DFT results

Si: the Si(001) surface with 3 O added, structure 39a606 by PBEsol → total energy change from the initial state 0.47 eV